2H-VS$_2$
functional: r²SCAN+rVV10
near-Fermi-level density of states (DOS, window half-width ≈ 0.2 eV): 0.175 states/eV per atom
spin polarization ratio near the Fermi energy: -47.73 %
maximum local spin moment: 0.990 Bohr magnetons

MgVO$_3$ (Cmcm)
functional: HSE12s
computed E$_{gap}$: 5.01 eV